First-principles data

Crystal, Space group, Case, Theory, Bandwidth W of the frontier d states [eV], Magnitude of the largest tight-binding hopping matrix element of the frontier d bands [eV], Spread of the on-site energies of the frontier d orbitals [eV]
CsTiI3, P63/mmc, bands: r2scan, DFT (r2SCAN), 3.09, 0.518, 1.26